Simulation summary

Within PBEsol, Hg3S2Se (No. 146) is found to have an energy of formation of -0.18 eV per atom.

LiOsO3 (No. 167) was studied in PBEsol, where its energy of formation equals -1.41 eV per atom.